## La3PdCu2In3 (space group P-62m)
r2SCAN results
main component V_zz of the EFG tensor at In: 4.50 ×10²¹ V/m²
asymmetry parameter η of the In EFG tensor: 0.28
magnitude of the In quadrupole coupling constant: 84.0 MHz
maximum indium nuclear quadrupole resonance (NQR) frequency: 13.9 MHz